Simulation summary

Q: What does PBEsol give for a neutral Cd-on-Sn antisite in SnCdMgSiO6 (space group R3, no. 146) (70-atom simulation cell)?
A: The net spin moment of the cell is 2 μB and the largest spin moment on one atom is 0.209 μB.

Q: What does LDA give for Pb-site Bi in alpha-lead fluoride (1 out of 8) (remark: doubtful)?
A: The net spin moment of the cell is 0.001 μB and the largest spin moment on one atom is 0.000 μB.

Task: estimate the LDA result for a neutral Li-site vacancy in lithium fluoride (space group Fm-3m, no. 225) (32-atom simulation cell).
Answer: net spin moment of the cell 0.991 μB and largest spin moment on one atom 0.089 μB

Task: estimate the PBE result for a neutral Sn-site vacancy (site 1 of 2) in Sn3GeO8 (space group Immm, no. 71) (24-atom simulation cell).
Answer: net spin moment of the cell 4 μB and largest spin moment on one atom 0.649 μB

Q: What does LDA give for a neutral Sc vacancy in Sc2AlN3 (space group I4/mmm) (30-atom cell) (remark: doubtful)?
A: The net spin moment of the cell is 0.411 μB and the largest spin moment on one atom is 0.096 μB.

Task: estimate the PBE result for Mo-site Sc in MoWTe4 (space group P-6m2, no. 187) (1 out of 4) (remark: doubtful: the moment doesn't fit the electron count, so bands are partly filled on this k-mesh).
Answer: net spin moment of the cell 0.896 μB and largest spin moment on one atom 0.246 μB

Task: estimate the PBEsol result for a neutral Be vacancy (site 3 of 5) in Be5CdO6 (space group Cm) (36-atom cell).
Answer: net spin moment of the cell 2 μB and largest spin moment on one atom 0.406 μB

Q: What does SCAN give for a neutral P-site vacancy in zinc-blende gallium phosphide (space group F-43m, no. 216) (32-atom simulation cell) (remark: doubtful)?
A: The net spin moment of the cell is 0.262 μB and the largest spin moment on one atom is 0.017 μB.

Task: estimate the PBEsol result for Cd-site Ag in zinc-blende cadmium selenide (1 out of 16) (remark: doubtful).
Answer: net spin moment of the cell 0.019 μB and largest spin moment on one atom 0.002 μB

Q: What does r2SCAN give for a neutral O-site vacancy in spinel V2CoO4 (28-atom simulation cell) (remark: doubtful: the result may have an error that comes from the set-up or the analysis)?
A: The net spin moment of the cell is 24 μB.

Task: estimate the optB88-vdW result for a neutral La vacancy in LaSi2TaO8 (space group I-4m2) (48-atom cell).
Answer: net spin moment of the cell 3.001 μB and largest spin moment on one atom 0.230 μB

Q: What does PBE give for a neutral O vacancy (6-fold site) in Ba2CaMoO6 (space group I4/m) (30-atom cell) (remark: doubtful: the moment doesn't fit the electron count, so bands are partly filled on this k-mesh)?
A: The net spin moment of the cell is 1.861 μB and the largest spin moment on one atom is 0.257 μB.

Task: estimate the LDA result for a neutral N-site vacancy (site 1 of 4) in GeSi2N4 (space group Cc, no. 9) (28-atom simulation cell).
Answer: net spin moment of the cell 1 μB and largest spin moment on one atom 0.404 μB

Q: What does LDA give for O-site N (4-fold site) in Al3InO6 (space group R3, no. 146) (doped with 16.7% nitrogen)?
A: The net spin moment of the cell is 1 μB and the largest spin moment on one atom is 0.493 μB.

Q: What does r2SCAN+rVV10 give for a neutral W-site vacancy in 2H-tungsten diselenide (24-atom simulation cell) (remark: doubtful: the moment doesn't fit the electron count, so bands are partly filled on this k-mesh)?
A: The net spin moment of the cell is 1.875 μB and the largest spin moment on one atom is 0.290 μB.

Task: estimate the PBEsol result for a neutral Ga-site vacancy in AlGaIn2O6 (space group R3, no. 146) (40-atom simulation cell).
Answer: net spin moment of the cell 2.999 μB and largest spin moment on one atom 0.338 μB

Q: What does PBE give for Sb-site Si in half-Heusler CoZrSb (1 out of 8) (remark: doubtful)?
A: The net spin moment of the cell is 0.345 μB and the largest spin moment on one atom is 0.048 μB.

Q: What does PBE give for Mo-site Ta in MoWO6 (space group Amm2, no. 38) (1 out of 4) (remark: doubtful)?
A: The net spin moment of the cell is 0.373 μB and the largest spin moment on one atom is 0.034 μB.

Q: What does LDA+U give for a neutral O-site vacancy (site 3 of 4) in W2ZnMgO8 (space group P2, no. 3) (24-atom simulation cell) (remark: doubtful)?
A: The net spin moment of the cell is 0.175 μB and the largest spin moment on one atom is 0.284 μB.

Task: estimate the PBE+D3(BJ) result for Mg-site Au in Lu2MgS4 (space group I41/amd, no. 141) (1 out of 4) (remark: doubtful).
Answer: net spin moment of the cell 0.254 μB and largest spin moment on one atom 0.061 μB

Q: What does LDA give for F-site O in PbFCl (space group P63/mmc, no. 194) (doped with 25% oxygen) (remark: doubtful)?
A: The net spin moment of the cell is 0.031 μB and the largest spin moment on one atom is 0.018 μB.

Q: What does PBEsol give for In-site Cd in AlInN2 (space group P3m1, no. 156) (+1.5% biaxial strain in the (0001) plane (indexed on the ordered cell), 1 in 9) (remark: doubtful: the moment doesn't fit the electron count, so bands are partly filled on this k-mesh)?
A: The net spin moment of the cell is 0.777 μB and the largest spin moment on one atom is 0.109 μB.

Task: estimate the RPBE result for Cd-site Au in Zn2CdS3 (space group I-4m2, no. 119) (1 out of 5) (remark: doubtful: the moment doesn't fit the electron count, so bands are partly filled on this k-mesh).
Answer: net spin moment of the cell 0.852 μB and largest spin moment on one atom 0.193 μB

Task: estimate the LDA result for Zn-site In in zinc-blende ZnS (space group F-43m, no. 216) (1 out of 16).
Answer: net spin moment of the cell 0.926 μB and largest spin moment on one atom 0.388 μB

Q: What does HSE03 give for In-site Pb in beta-indium monoselenide (1 out of 16) (remark: doubtful)?
A: The net spin moment of the cell is 0.493 μB and the largest spin moment on one atom is 0.089 μB.

Q: What does PBE+D4 give for S-site As (site 2 of 3) in Ga4SeS3 (space group P3m1, no. 156) (1 out of 12) (remark: doubtful)?
A: The net spin moment of the cell is 0.192 μB and the largest spin moment on one atom is 0.079 μB.

Q: What does PBE+D3 give for Ga-site Ge in GaAl3P4 (space group P-43m, no. 215) (1 out of 4) (remark: doubtful: the moment doesn't fit the electron count, so bands are partly filled on this k-mesh)?
A: The net spin moment of the cell is 0.702 μB and the largest spin moment on one atom is 0.069 μB.

Task: estimate the PBE+D3(BJ) result for In-site Pb in indium monotelluride (space group P63/mmc, no. 194) (1 out of 16) (remark: doubtful: the moment doesn't fit the electron count, so bands are partly filled on this k-mesh).
Answer: net spin moment of the cell 0.556 μB and largest spin moment on one atom 0.063 μB

Task: estimate the PBEsol result for a neutral Hg-site vacancy (site 1 of 2) in VGaHg4O8 (space group F222, no. 22) (28-atom simulation cell).
Answer: net spin moment of the cell 0.026 μB and largest spin moment on one atom 0.099 μB

Q: What does PBE give for Nb substituting for Zr (site 2 of 2) in HfZr3O8 (space group Amm2) (1 in 6)?
A: The net spin moment of the cell is 1 μB and the largest spin moment on one atom is 0.710 μB.

Task: estimate the HSEsol result for a neutral N vacancy in γ-Si3N4 (space group Fd-3m) (28-atom cell) (remark: doubtful).
Answer: net spin moment of the cell 0.028 μB and largest spin moment on one atom 0.001 μB

Q: What does PBEsol give for a neutral Ge-site vacancy in argutite (germanium dioxide) (24-atom simulation cell) (remark: doubtful: the moment doesn't fit the electron count, so bands are partly filled on this k-mesh)?
A: The net spin moment of the cell is 3.657 μB and the largest spin moment on one atom is 0.494 μB.